Computed values

crystal, symmetry, method, remark, net spin moment [Bohr magnetons per atom]
As2MgO10Ti2, P21/c, r2SCAN, -, 0.0
LaAl, Cmcm, r2SCAN+rVV10, -, 0.0
ordered BaZr0.25Ti0.75O3, R3m, r2SCAN+rVV10, -, 0.0
Li2MgSe2, P-3m1, r2SCAN+rVV10, -, 0.0
Cs3IO, P63/mmc, r2SCAN+rVV10, -, 0.0
Mg3P2, P-4m2, HSE06, -, 0.0
NaCu2S2, P-3m1, r2SCAN+rVV10, -, 0.0
FeIr4Os, P4/mmm, r2SCAN, -, 0.0
CaCl6Li2Mg, R3, r2SCAN, -, 0.0
Au4Ba3Ti, I-43m, PBEsol, -, 0.0
AlB2-type tantalum diboride, -, PBEsol, -, 0.0
OsTe2, Pnnm, r2SCAN, -, 0.0
silicon mononitride (SiN), Cmc21, r2SCAN, -, 0.0
Cd3InLaSe5, P3m1, r2SCAN, -, 0.0
H6Sr2Zn, Fm-3m, r2SCAN+rVV10, -, 0.0
AgSe2Tb, P212121, r2SCAN, 4f moments left out, 0.0